Calculations on the point defect Zn_Cu in CuAuPt₂ (P6₃/mmc) (25% Zn) with PBEsol yield a density of states within about 0.4 eV of the Fermi level of 0.577 states/eV per atom. With BEEF-vdW, we obtain for the point defect Ni_Rh (next to 8 Hf and 6 Rh) in Rh₃MnHf₄ (P4/mmm) (1 in 12) a density of states within about 0.4 eV of the Fermi level of 0.697 states/eV per atom. With PBEsol, we obtain for SnAl₅W₂Hf₄ (P2/m) (far pair) a density of states within about 0.4 eV of the Fermi level of 0.621 states/eV per atom and an interaction energy of the pair (negative for attraction) of 0.138 eV. With rev-vdW-DF2, we obtain for PtY₂Si(0 1 0) (Amm2) (7.9 Å film) a work function of 3.5 eV. Calculations on CsPb2Cl5 (Immm) with r2SCAN yield a lattice constant a of 4.366 Å, a lattice constant b of 7.432 Å, a lattice constant c of 15.44 Å, a density of 4.802 g/cm³, a mean distance to the nearest neighbour of 2.980 Å and a shortest distance between two atoms of 2.788 Å. Calculations on the point defect O_B in Pt₃B (P6₃22) (1 in 6) with PBEsol (remark: doubtful) yield a substitution energy of 2.5 eV. Calculations on Rh substituting for Zn in zinc-blende ZnS (F-43m) (12.5% Rh) with r2SCAN yield a net spin moment of the cell of 3 μB and a largest spin moment on one atom of 1.749 μB. With r2SCAN+D3(BJ)-ATM, we obtain for the point defect Vac_Ba× in Mg₂BaAs₂O₈ (R3̄) (52-atom cell) a net spin moment of the cell of 2 μB and a largest spin moment on one atom of 0.204 μB. Calculations on SnScBa(1 0 0) (P4/nmm) (7.4 Å film) with r2SCAN+rVV10 yield a surface energy of 0.9 J/m2. Calculations on the point defect As_Sb (5-fold site) in a sheet of InSb₂S₄F (1 in 8) with HSE06 (remark: doubtful) yield an electron affinity of 3.9 eV. With optPBE-vdW, we obtain for AlIr₂Mg₂(1 0 0) (Immm) (3.9 Å film) a calculated band gap of 0.0 eV. With HSE06, we obtain for Si substituting for Al (site 1 of 2) in HgAl2S4 (I-4) (1 in 10) a calculated widest gap near the Fermi level of 2.715 eV and a calculated gap between filled and empty levels of 0.000 eV.